Computed values

## P2_13 FeSi(110)/I-42d AgGaTe2(110)
r2SCAN+rVV10 with HSE06 band edges results
VBO (FeSi − AgGaTe2): 0.0767 eV
CBO (FeSi − AgGaTe2): 0.474 eV